Computed values

Within r2SCAN, the (11-2) facet of Sc5ZrN4 in C2/m is found to have an electron work function of 2.60 eV.